| Compound | Symmetry | System | Method | Remark | E_form [eV] |
|---|---|---|---|---|---|
| MgGa2Al2 | #139 | neutral Al-on-Mg antisite, 45 atoms per supercell, pure elements as reference | r2SCAN+SOC | doubtful: it includes the strain energy of another functional's geometry | 1.14 |
| VTaNbC3 | #156 | neutral Ta-on-Nb antisite (site 2 of 2), 48 atoms per supercell, pure elements as reference | r2SCAN+rVV10+SOC | - | -0.14 |
| YOs2Si2 | #139 | neutral missing Si atom, 25 atoms per supercell, pure elements as reference | r2SCAN+SOC | doubtful: it includes the strain energy of another functional's geometry | 4.60 |
| LaFeAl11 | #2 | neutral H interstitial, 26 atoms per supercell, pure elements as reference | PET-MAD-S 1.6 (machine-learned potential) | - | 0.31 |
| MgY4Ag5 | #123 | neutral missing Ag atom (site 3 of 3), 40 atoms per supercell, pure elements as reference | PBEsol | - | 1.43 |
| Ta4SnC2As | #187 | neutral native Ta interstitial, 32 atoms per supercell, pure elements as reference | r2SCAN | - | 5.24 |
| ordered In0.75Al0.25N | #31 | neutral In-on-Al antisite, 32 atoms per supercell, pure elements as reference | PBEsol | - | 2.53 |
| Sc2Rh6B | Fm-3m | neutral Rh vacancy, 36-atom cell, from the pure elements | PBEsol | - | 2.29 |
| Sc6Ag5Cu | #71 | neutral Ag-on-Sc antisite (next to 7 Ag, 1 Cu and 6 Sc), 24 atoms per supercell, pure elements as reference | HSE06 | doubtful: it includes the strain energy of another functional's geometry | 0.67 |
| NaLuRuH6 | F-43m | neutral He interstitial, 36-atom cell, from the pure elements | HSE06 | doubtful: it includes the strain energy of another functional's geometry | 1.28 |
| Y3Si2 | #127 | neutral missing Si atom, Y-rich limit, 30-atom supercell | r2SCAN | - | 0.65 |
| SrAl2As2 | #194 | neutral missing Al atom, 40 atoms per supercell, pure elements as reference | HSE06 | doubtful: it includes the strain energy of another functional's geometry | 3.39 |
| 6R-calcium disilicide | #166 | neutral H interstitial, Si-rich limit, 24-atom supercell | PBEsol | - | 0.21 |
| SmBi2O4Br | #123 | neutral missing Sm atom, 32 atoms per supercell, pure elements as reference | PET-OMat-S (machine-learned potential) | - | 13.72 |
| ordered Ge0.625Si0.375 | #38 | neutral missing Ge atom (site 1 of 4), Ge-rich limit, 48-atom supercell | PBEsol | - | 3.07 |
| GaBAs2 | P3m1 | neutral B-on-As antisite (site 2 of 6), 48-atom cell, from the pure elements | SCAN | doubtful: it includes the strain energy of another functional's geometry | 2.87 |
| Ge3Si | Cmcm | neutral Cu interstitial, 32-atom cell, Ge-rich | AM05 | doubtful: it includes the strain energy of another functional's geometry | 1.51 |
| WO3 | P-421m | neutral Li interstitial, 32-atom cell, W-rich | PET-OMAD-S (machine-learned potential) | - | -2.52 |
| Hf2Nb2CN3 | #123 | neutral missing C atom, 32 atoms per supercell, pure elements as reference | PBEsol | doubtful | 0.27 |
| AuCuSn2 | #1 | neutral native Cu interstitial, 24 atoms per supercell, pure elements as reference | r2SCAN | - | 0.28 |
| CaHf2Ni9 | #166 | neutral missing Hf atom, 36 atoms per supercell, pure elements as reference | r2SCAN | - | 2.84 |
| TaNi3 | #223 | neutral Ta-on-Ni antisite, Ni-rich limit, 32-atom supercell | r2SCAN | - | 2.24 |
| Ga4Al4N7P | #8 | neutral missing Al atom (site 2 of 4), 32 atoms per supercell, pure elements as reference | PBEsol | doubtful: a label or description may not fit the structure that was computed | 2.84 |
| SbN2Te2 | P-1 | neutral Sb vacancy, 35-atom cell, from the pure elements | rVV10 | - | 0.10 |
| YTe2 | #129 | neutral Te-on-Y antisite, Y-rich limit, 24-atom supercell | PET-OMAD-S (machine-learned potential) | doubtful: the cell's symmetry or starting geometry may have kept it from a lower structure | 6.51 |
| ScIrCoB2 | #119 | neutral missing B atom, 25 atoms per supercell, pure elements as reference | PBEsol | - | 2.58 |
| Y4AuAg3 | P4/mmm | neutral Y-on-Au antisite, 32-atom cell, from the pure elements | PBEsol | - | 3.02 |
| Pd12Ag3Ge | P4/mmm | neutral Ge-on-Pd antisite (site 2 of 5), 32-atom cell, from the pure elements | SOGGA11 | doubtful: it includes the strain energy of another functional's geometry | -0.78 |
| Hf4RhCu | #123 | neutral missing Cu atom, 24 atoms per supercell, pure elements as reference | mBEEF | doubtful: it includes the strain energy of another functional's geometry | 1.50 |
| MoSiC2 | #1 | neutral missing Si atom (site 1 of 3), 24 atoms per supercell, pure elements as reference | PBEsol | doubtful: it relaxed to a cell whose proportions differ from the given one's by over 8% | 5.16 |
| Hf2TaMoSi2 | #31 | neutral missing Si atom (next to 5 Hf, 1 Mo and 3 Ta), 24 atoms per supercell, pure elements as reference | PBEsol | - | 4.34 |
| Sr4As2Te | #141 | neutral missing As atom, 28 atoms per supercell, pure elements as reference | SevenNet-0 (machine-learned potential) | - | 1.99 |